Simulation summary

[r2SCAN meta-GGA] Pb₄MgSe₃Te₂ (R3̄m, no. 166): calculated smallest direct gap = 1.037 eV
[r2SCAN meta-GGA] Cr3Fe5 (Cmmm), -1% biaxial strain in the (001) plane (remark: doubtful): density of states within about 0.2 eV of the Fermi level = 0.960 states/eV per atom, spin polarisation near the Fermi level = -25.69 %, largest spin moment on one atom = 2.287 μB
[DFT (PBEsol)] TlHgF₃ (Pm3̄m, no. 221) (remark: without LO-TO splitting): top optical phonon = 401 cm-1
[r²SCAN-L] Fe6SnSi (P4/mmm), spins ferromagnetic: density of states within about 0.2 eV of the Fermi level = 0.777 states/eV per atom, spin polarisation near the Fermi level = -33.40 %, largest spin moment on one atom = 2.646 μB
[r2SCAN meta-GGA] PdPb₃P₄ (I4̄2m, no. 121): density = 6.628 g/cm³, mean distance to the nearest neighbour = 2.462 Å, lattice constant a = 5.970 Å, lattice constant c = 11.98 Å, mean distance from the Pb site to its 4 nearest neighbours = 2.686 Å
[r2SCAN meta-GGA] Hf₅Al (P6̄2m, no. 189), at the lattice parameters of Ti₅Al: calculated band gap = 0.0 eV
[PBEsol+SOC] MnFe₅PtCo (Amm2, no. 38): density of states within about 0.2 eV of the Fermi level = 0.807 states/eV per atom, largest spin moment on one atom = 2.849 μB, largest orbital moment on one atom, in size = 0.080 μB
[r²SCAN+SOC] Mg₄Sb₂S (I4/mmm, no. 139): energy of formation = -0.6 eV/atom
[r2SCAN meta-GGA] Y₂Ru₃Au (R3̄m, no. 166), at the lattice parameters of Y₂Ru₃Cu: density of states within about 0.2 eV of the Fermi level = 1.011 states/eV per atom
[r2SCAN meta-GGA] Ti₃CrGe₄ (R3̄m, no. 166): density of states within about 0.2 eV of the Fermi level = 0.388 states/eV per atom, spin polarisation near the Fermi level = 12.06 %, largest spin moment on one atom = 2.864 μB
[r2SCAN meta-GGA] CdHg3S4 (Pc): volume = 26 Å³/atom
[WC] BaNiBr₆ (R3̄m, no. 166) (remark: doubtful: it includes the strain energy of another functional's geometry): energy of formation = -1.1 eV/atom